{"compound": "a-Si3N4 with 4.3 NH2/nm² and 4.3 NH/nm²", "system": "reaction [C5HF6O2]* + Ru(tmm)(CO)3 → [C5HF6O2]Ru(tmm)(CO)2* + CO (Ru(tmm)(CO)3 = tricarbonyl(trimethylenemethane)ruthenium) at a full inhibitor layer of hexafluoroacetylacetone (enol) (bound by Hhfac + NH2* → C5HO2F6* + NH3; 1.7 per nm²), less one molecule per cell,, lateral cell area 1.16 nm², under 10 Pa of gas", "method": "transition-state theory on rev-vdW-DF2//r2SCAN+rVV10", "remark": "not checked against measurements; its edge-sharing tetrahedra may be unusually reactive; one patch of a glass that a learned potential made; the slab has a lower form; with estimated vibrations", "decadic logarithm of the rate coefficient in s⁻¹ for reaction out of the adsorbed state at 250 °C": -5.6}
{"compound": "H-terminated Si0.5Ge0.5(100)-(2×1) (one H per dimer atom)", "system": "reaction Ge-H* + HfCl4 → Ge-Cl* + HfHCl3, lateral cell area 1.22 nm², under 10 Pa of gas", "method": "transition-state theory on optB88-vdW//r2SCAN+rVV10", "remark": "r2SCAN+rVV10 missed its lab check on sticking probabilities; one random arrangement of the alloy; with estimated vibrations", "decadic logarithm of the rate coefficient in s⁻¹ for reaction out of the adsorbed state at 250 °C": 1.8}
{"compound": "amorphous SiO2 with 4.1 OH per 100 Å² of surface", "system": "reaction [C6H4N3]* + Mo(CO)6 → [C6H4N3]Mo(CO)5* + CO at a full inhibitor layer of benzotriazole (bound by benzotriazole + OH* → C6H4N3* + H2O; 2.1 per nm²), less one molecule per cell,, lateral cell area 1.45 nm², under 10 Pa of gas", "method": "transition-state theory on ωB97M-V//r2SCAN+rVV10", "remark": "not checked against measurements; from a constrained structure, not a true saddle; one patch of a glass that a learned potential made; the reference layer relaxed to a lower form; the slab has a lower form; with estimated vibrations", "decadic logarithm of the rate coefficient in s⁻¹ for reaction out of the adsorbed state at 250 °C": -1.5}
{"compound": "amorphous Al2O3 with 7.2 OH per 100 Å² of surface", "system": "reaction GeH4 → GeH3* + H* (with the H going to the surface's O), lateral cell area 1.11 nm², under 10 Pa of gas", "method": "transition-state theory on ωB97M-V//r2SCAN+rVV10", "remark": "r2SCAN+rVV10 missed its lab check on sticking probabilities; includes a surface proton's move; one patch of a glass that a learned potential made; the slab has a lower form; with estimated vibrations", "decadic logarithm of the rate coefficient in s⁻¹ for reaction out of the adsorbed state at 250 °C": -3.8}